Task: estimate the DFT-r2SCAN result for Sm8Sb3O8 in C2/m.
Answer: volume 20 Å³ per atom